Simulation summary

Ge3SiO8 (space group Immm) by r2SCAN+rVV10 => atomic volume 8.9 Å³/atom
ZrScRu2Co4C2 (space group I4/mmm) by r2SCAN meta-GGA => atomic volume 11.9 Å³/atom
CuIn3P2S2 (space group P-4m2) by PBEsol+D3(BJ) => atomic volume 22.4 Å³/atom
CsKAgSb (space group P21/m), biaxially strained by -3.6% in the (001) plane by BEEF-vdW => atomic volume 39.7 Å³/atom
AlBNP (space group P3m1), biaxially strained by -1.5% in the (0001) plane by GGA-PBEsol => atomic volume 11.1 Å³/atom
Ga3AlNAs3 (space group P3m1) by optB88-vdW => atomic volume 20.9 Å³/atom
ScNb2Ru3 (space group P4/mmm) by rev-vdW-DF2 => atomic volume 15.9 Å³/atom
ZrAl2Ge (space group I4/mmm) by MS1 => atomic volume 17.3 Å³/atom
In5As4P (space group Imm2) by r2SCAN meta-GGA => atomic volume 27.9 Å³/atom
Cu2HgIn2Se3S2 (space group Cm) by DFT-LDA => atomic volume 23.0 Å³/atom
TaPt (space group Pmma), +1% uniaxial strain along [001] by r2SCAN meta-GGA => atomic volume 16.3 Å³/atom
CdHgSe2 (space group P3m1) by optB88-vdW => atomic volume 29.4 Å³/atom
SnGe6Si (space group I-4), biaxially strained by +2% in the (001) plane by SevenNet-0 (machine-learned potential) => atomic volume 25.0 Å³/atom
CoAgSn4 (space group P4/mmm) by PET-OMat-S (machine-learned potential) => atomic volume 23.2 Å³/atom
BaAgAl (space group P4/nmm) by GGA-PBEsol => atomic volume 28.1 Å³/atom
Rb2BiSbO4 (space group C2), -3% uniaxial strain along [100] by r2SCAN meta-GGA => atomic volume 21.0 Å³/atom